Simulation summary

At the r2SCAN + Boltzmann transport with a constant mean free path level, CaPd2As2 (#139) (DFT-r2SCAN optimised crystal structure) (remark: this method missed its lab check; the bands' parts of the mean Hall coefficient nearly cancel, so unequal scattering could change even its sign) shows an apparent carrier density from the size of the mean Hall coefficient at 295 K of 15.1 ×10²² cm⁻³ and a Hall mobility at 295 K per nm of mean free path of 0.289 cm²/(V s).

According to PBEsol + Boltzmann transport with a constant mean free path, Sr2Pd3P3 (#71) (relaxed using the r2SCAN functional, a the shortest axis and c the longest) (remark: the same calculation in r2SCAN missed its lab check; so anisotropic that a polycrystal's value can lie far from the mean) has an apparent carrier density from the size of the mean Hall coefficient at 295 K of 1.12 ×10²² cm⁻³ and a Hall mobility at 295 K per nm of mean free path of 2.05 cm²/(V s).

According to r2SCAN+SOC + Boltzmann transport with a constant mean free path, YRh3Si2 (#74) (r2SCAN cell and atomic positions, with b > a > c) (remark: the same calculation in r2SCAN missed its lab check; so anisotropic that a polycrystal's value can lie far from the mean) has an apparent carrier density from the size of the mean Hall coefficient at 295 K of 0.370 ×10²² cm⁻³ and a Hall mobility at 295 K per nm of mean free path of 4.50 cm²/(V s).

According to r2SCAN+SOC + Boltzmann transport with a constant mean free path, AuGa2 (#225) (DFT-r2SCAN optimised crystal structure) (remark: the same calculation in r2SCAN missed its lab check) has an apparent carrier density from the size of the mean Hall coefficient at 295 K of 9.98 ×10²² cm⁻³ and a Hall mobility at 295 K per nm of mean free path of 0.556 cm²/(V s).

At the r2SCAN+SOC + Boltzmann transport with a constant mean free path level, LaRu2Al2B (P4/mmm) (r2SCAN structure) (remark: the same calculation in r2SCAN missed its lab check) shows an apparent carrier density from the size of the mean Hall coefficient at 295 K of 0.980 ×10²² cm⁻³ and a Hall mobility at 295 K per nm of mean free path of 2.61 cm²/(V s).

According to HSE06 + Boltzmann transport with a constant mean free path, Nb2Te3 (#12) (relaxed using the r2SCAN functional, b the shortest axis and a the longest) (remark: the same calculation in r2SCAN missed its lab check; without dispersion, so weakly bound layers or chains may lie too far apart; the mean Hall coefficient's sign depends on the scattering that is assumed; so anisotropic that a polycrystal's value can lie far from the mean) has an apparent carrier density from the size of the mean Hall coefficient at 295 K of 1.04 ×10²² cm⁻³ and a Hall mobility at 295 K per nm of mean free path of 0.997 cm²/(V s).

At the r2SCAN + Boltzmann transport with a constant mean free path level, V5SiB2 (I4/mcm) (r2SCAN structure) (remark: this method missed its lab check) shows an apparent carrier density from the size of the mean Hall coefficient at 295 K of 1.49 ×10²² cm⁻³ and a Hall mobility at 295 K per nm of mean free path of 2.49 cm²/(V s).

At the r2SCAN + Boltzmann transport with a constant mean free path level, Rb (Im-3m) (r2SCAN structure) (remark: this method missed its lab check) shows an apparent carrier density from the size of the mean Hall coefficient at 295 K of 1.05 ×10²² cm⁻³ and a Hall mobility at 295 K per nm of mean free path of 2.24 cm²/(V s).

At the r2SCAN+SOC + Boltzmann transport with a constant mean free path level, SrPdAs (#194) (DFT-r2SCAN optimised crystal structure) (remark: the same calculation in r2SCAN missed its lab check; so anisotropic that a polycrystal's value can lie far from the mean) shows an apparent carrier density from the size of the mean Hall coefficient at 295 K of 0.813 ×10²² cm⁻³ and a Hall mobility at 295 K per nm of mean free path of 4.60 cm²/(V s).

According to r2SCAN+SOC + Boltzmann transport with a constant mean free path, ZrRhSn (#189) (DFT-r2SCAN optimised crystal structure) (remark: the same calculation in r2SCAN missed its lab check; so anisotropic that a polycrystal's value can lie far from the mean) has an apparent carrier density from the size of the mean Hall coefficient at 295 K of 0.267 ×10²² cm⁻³ and a Hall mobility at 295 K per nm of mean free path of 6.67 cm²/(V s).

At the LAK + Boltzmann transport with a constant mean free path level, CaZn2Si2 (#139) (DFT-r2SCAN optimised crystal structure) (remark: the same calculation in r2SCAN missed its lab check) shows an apparent carrier density from the size of the mean Hall coefficient at 295 K of 1.82 ×10²² cm⁻³ and a Hall mobility at 295 K per nm of mean free path of 1.22 cm²/(V s).

At the HSE06 + Boltzmann transport with a constant mean free path level, Y3Pd2Si3 (Cmcm) (r2SCAN structure, axes a < b < c) (remark: the same calculation in r2SCAN missed its lab check; so anisotropic that a polycrystal's value can lie far from the mean) shows an apparent carrier density from the size of the mean Hall coefficient at 295 K of 1.09 ×10²² cm⁻³ and a Hall mobility at 295 K per nm of mean free path of 1.71 cm²/(V s).